Q: What does LAK on r2SCAN geometries give for rutile GeO2:F (P42/mnm) with F_O on 1.04% of O sites, 7.5×10²⁰ cm⁻³ (periodic array of neutral dopants, at the undoped r2SCAN lattice, no spin-orbit coupling) (remark: the same calculation in HSE06 missed its lab check)?
A: The m_opt,∥c (undoped host, RBA, matched electron concentration) is 0.360 m0 and the m*_opt ⊥ c (undoped host, rigid bands, same n) is 0.449 m0.